{"compound": "FeMnMg14O16", "space_group": "Pmmm, #47", "method": "r2SCAN+U", "electron mass (along a) [m_e]": 0.36, "electron mass (along c) [m_e]": 0.37, "electron mass (along b) [m_e]": 0.37}